Computed values

vdW-DF2 run on Mo2WS5Te (space group P3m1, No. 156), substitutional Se on the Te site, 1-in-7 replacement (remark: doubtful: it includes the strain energy of another functional's geometry) finished: ΔE_sub = -1.15 eV
PET-OMat-S (machine-learned potential) run on MgCd5S2Se4 (space group R3), In substituting for Cd (next to 1 S and 3 Se), 1 in 10 finished: ΔE_sub = 0.65 eV
HSE06+D3(BJ) run on Nb2Hf2S5Te3 (space group Pm, No. 6), substitutional As on the Te site (site 3 of 3), 1-in-6 replacement finished: ΔE_sub = 0.57 eV
HSE06+D3(BJ) run on TaSnTiSe6 (space group P3m1, No. 156), substitutional Pb on the Sn site, 1-in-4 replacement finished: ΔE_sub = 1.46 eV
r²SCAN run on TaSrBa2O6 (space group P2_1/c, No. 14), substitutional F on the O site (site 2 of 3), 1-in-24 replacement finished: ΔE_sub = -3.89 eV
GGA-PBEsol run on BiIn4AuNi6 (space group P-6m2, No. 187), substitutional Cd on the In site (site 2 of 3), 1-in-12 replacement finished: ΔE_sub = 0.63 eV
r²SCAN run on Ca2MgCu4Si3 (space group C222), Y substituting for Ca, 1 in 6 finished: ΔE_sub = -0.88 eV
HSE run on Pb2TiNbO6 (space group P4/mmm), Sn substituting for Pb, 1 in 8 (remark: doubtful: it includes the strain energy of another functional's geometry) finished: ΔE_sub = 0.45 eV
PET-OMat-S (machine-learned potential) run on Mo9WGe6 (space group C2, No. 5), substitutional vanadium on the Mo site (6-fold site), 1-in-18 replacement finished: ΔE_sub = -0.64 eV
HSE run on θ-tantalum(III) nitride (space group P-6m2, No. 187), substitutional Mo on the Ta site, 1-in-18 replacement finished: ΔE_sub = 1.86 eV
HSE06+D3(BJ) run on NbI5 (space group P21/c), S substituting for I (site 2 of 5), 1 in 20 finished: ΔE_sub = 1.16 eV
r2SCAN+SOC run on GaPt5P (space group P4/mmm, No. 123), substitutional Pb on the Ga site, 1-in-4 replacement (remark: doubtful: it includes the strain energy of another functional's geometry) finished: ΔE_sub = 1.93 eV
r²SCAN run on zinc-blende ZnPo, substitutional Au on the Zn site, 1-in-16 replacement finished: ΔE_sub = 1.23 eV
HSE run on A15 PtV3 (space group Pm-3n, No. 223), substitutional Bi on the vanadium site, 1-in-24 replacement (remark: doubtful: the cell isn't fully relaxed) finished: ΔE_sub = 2.13 eV
HSE run on Sn2ZnNa2S6 (space group Fdd2, No. 43), substitutional Sb on the Sn site, 1-in-8 replacement (remark: doubtful: it includes the strain energy of another functional's geometry) finished: ΔE_sub = 1.63 eV
r²SCAN run on Al2Ag5Au5 (space group C2/m, No. 12), substitutional Hg on the Al site, 1-in-6 replacement finished: ΔE_sub = 0.79 eV